DFT results

We ran MACE-MPA-0 (machine-learned potential) on CuAl5 (Amm2, orthorhombic) (remark: without LO-TO splitting) and found that its highest-frequency Γ mode without LO–TO splitting is 286 cm^-1.